{"formula": "SrHfS2", "sg": "P6_3/mmc, No. 194", "xc": "HSE06 hybrid DFT", "calculated band gap [eV]": 0.00}
{"formula": "ZrCoB4", "sg": "Cmmm, No. 65", "xc": "r2SCAN meta-GGA", "calculated band gap [eV]": 0.00}
{"formula": "TlMnF4", "sg": "C2/c", "xc": "HSE06 hybrid DFT", "calculated band gap [eV]": 3.51}
{"formula": "Rb2DyCuSe3", "sg": "P6_3/mmc, No. 194", "xc": "r2SCAN meta-GGA", "remark": "4f levels left out", "calculated band gap [eV]": 0.92}
{"formula": "aluminum vanadate", "sg": "P6_422, No. 181", "case": "non-spin-polarized", "xc": "r2SCAN meta-GGA", "calculated band gap [eV]": 3.78}
{"formula": "ordered In0.5Al0.5N", "sg": "Pmc2_1, No. 26", "xc": "r2SCAN meta-GGA", "calculated band gap [eV]": 1.78, "expt.": "In0.5Al0.5N (alloy, wurtzite, P63mc): optical gap 2.56 eV (film, sputtered on sapphire, degenerate n-type 10^20-10^21 cm-3, Burstein-Moss shifted)"}
{"formula": "Na2C2O4", "sg": "P21/c", "xc": "HSE06 hybrid DFT", "calculated band gap [eV]": 5.29}
{"formula": "Sr2Cd3I10", "sg": "C2/m", "xc": "HSE06+D3", "calculated band gap [eV]": 3.42}
{"formula": "MgCr2Te4", "sg": "Fd-3m", "xc": "r2SCAN meta-GGA", "calculated band gap [eV]": 0.39}
{"formula": "Ta4ReSi3", "sg": "I4/mcm, No. 140", "xc": "r2SCAN meta-GGA", "calculated band gap [eV]": 0.00}
{"formula": "thallium(III) fluoride", "sg": "Pm-3m, No. 221", "xc": "HSE06 hybrid DFT", "calculated band gap [eV]": 2.53}
{"formula": "CsKGe2Cl6", "sg": "Fm-3m, No. 225", "xc": "HSE06 hybrid DFT", "calculated band gap [eV]": 1.17}
{"formula": "TlCaAgTe2", "sg": "I-4m2, No. 119", "xc": "HSE06 hybrid DFT", "calculated band gap [eV]": 1.87}
{"formula": "SrGe3As2O12", "sg": "P-3, No. 147", "xc": "HSE06 hybrid DFT", "calculated band gap [eV]": 4.07}
{"formula": "LuBS3", "sg": "Pna2_1, No. 33", "xc": "HSE06 hybrid DFT", "calculated band gap [eV]": 3.18}
{"formula": "La2Pt3Ge5", "sg": "Ibam, No. 72", "xc": "r2SCAN meta-GGA", "calculated band gap [eV]": 0.00}
{"formula": "K2ThF6", "sg": "I4/mmm, No. 139", "xc": "PBE0", "calculated band gap [eV]": 8.25}
{"formula": "Ca2Ni3Ru3B4", "sg": "Imm2, No. 44", "xc": "r2SCAN meta-GGA", "calculated band gap [eV]": 0.00}
{"formula": "LiAlAsCl7", "sg": "P6_3mc, No. 186", "xc": "HSE06 hybrid DFT", "calculated band gap [eV]": 4.73}
{"formula": "La5Pb3I", "sg": "P6_3/mcm, No. 193", "xc": "HSE06 hybrid DFT", "calculated band gap [eV]": 0.00}
{"formula": "ordered Cs0.5Rb0.5Te", "sg": "Pmc2_1, No. 26", "xc": "DD-r2SCANH with spin-orbit coupling", "calculated band gap [eV]": 2.22}
{"formula": "KBaCo2O4", "sg": "I-4, No. 82", "xc": "HSE06 hybrid DFT", "calculated band gap [eV]": 2.35}
{"formula": "TiCrB3", "sg": "Cmcm, No. 63", "xc": "DFT (PBE)", "calculated band gap [eV]": 0.00}
{"formula": "tin(II) iodide", "sg": "Pnma, No. 62", "xc": "HSE06 hybrid DFT", "calculated band gap [eV]": 2.58, "expt.": "SnI2 (C2/m): band gap 2.4 eV"}
{"formula": "B3PS3", "sg": "C222_1, No. 20", "xc": "HSE06 hybrid DFT", "calculated band gap [eV]": 2.08}
{"formula": "KPdAlCl6", "sg": "P-1, No. 2", "xc": "HSE06 hybrid DFT", "calculated band gap [eV]": 2.67}
{"formula": "Hf4In3", "sg": "P6/mmm", "xc": "DFT (PBE)", "calculated band gap [eV]": 0.00}
{"formula": "Sr2Cu2O5", "sg": "P2/m, No. 10", "xc": "DFT (PBEsol)", "calculated band gap [eV]": 0.00}
{"formula": "Mn4RuCu", "sg": "P4/nmm, No. 129", "xc": "r2SCAN meta-GGA", "calculated band gap [eV]": 0.00}
{"formula": "potassium tetrafluoroaurate", "sg": "Pm-3m, No. 221", "xc": "G0W0 with spin-orbit coupling", "calculated band gap [eV]": 7.60}
{"formula": "chromium(II,III) oxide", "sg": "P-1, No. 2", "xc": "r2SCAN+U", "calculated band gap [eV]": 2.02}
{"formula": "ordered TlI0.5Br0.5", "sg": "Fm-3m, No. 225", "xc": "HSE06 hybrid DFT", "calculated band gap [eV]": 2.25}